DFT results

r2SCAN+rVV10 gives the band of the skeletal bend at N bonded to two C and Hf (mixed with the skeletal bend at Hf bonded to five C, two N and O; one mode per cell) at the reacting site before the step O-H* + O-Hf(C5H5)(NMe2)2* → (O)2Hf(C5H5)(NMe2)* + HNMe2 (earlier: HfCp(NMe2)3 binds at O-H and loses NMe2 as HNMe2) on a-SiO2 surface at a coverage of 4.1 OH/nm² (1.5 nm² surface cell) (remark: one small patch, and a learned potential made the glass; less sure, as it couples to atoms that were held) a relative weight of the specified vibration in the band of 47 %.
r2SCAN+rVV10 gives the band of the torsion of SiH bonded to Ge (mixed with the bend of H bonded to two Si; one mode per cell) at the reacting site after the step SiH3* → SiH* + H2(g) (at two bonded surface atoms (Ge-SiH3 and Ge-H)) on otherwise H-covered Si(110) (1.3 nm² cell) (remark: the product may have lower forms) a relative weight of the specified vibration in the band of 49 %.